DFT results

We ran PET-MAD-S 1.6 (machine-learned potential) on Mg₄GeSiO₈ (No. 156) (-1.6% uniaxial strain along [0001]) and found that its E(ε) − E(0) is 2.665 meV atom⁻¹ and its uniaxial stress σ (positive in tension) is -4.947 GPa.

When KLaCrO₃ (No. 44) (on the lattice of KYCrO3) is calculated with hybrid DFT (HSE06), the highest spin magnetic moment among all atomic sites is 2.712 μB.

When RbC₈ (No. 191) (+1% uniaxial strain along [0001]) is calculated with DFT (LDA), the volume is 13 Å³ per atom.

We ran DFT-PBE on TaNbO5 (Pmm2) (+0.5% uniaxial strain along [001]) and found that its longest O bond length in the first coordination shell is 2.203 Å and its average lateral strain is -0.180 %.